## O-vacancy defect with 2 added H near the interface of amorphous SiO₂ on amorphous InGaZnO₄, model 2, within non-crystalline SiO₂, 0.5 Å from interface no. 2
DFT-HSE06 results
remark: one site in one model; shallow levels aren't counted; the passivant doesn't stay bonded at the defect; includes a wider rearrangement of the stack
equilibrium charge state for E_F = E_VBM of a-InGaZnO₄: 4 e
q at E_F = E_CBM of amorphous InGaZnO₄: 2 e

## Cu_Ga + H near the interface of amorphous Al₂O₃ on amorphous InGaZnO₄, within non-crystalline InGaZnO₄, 1.9 Å from interface no. 1
HISS results
remark: one site in one model; shallow levels aren't counted; includes a wider rearrangement of the stack; its depth differs with its charge
equilibrium charge state for E_F = E_VBM of a-InGaZnO₄: 3 e
q at E_F = E_CBM of amorphous InGaZnO₄: -1 e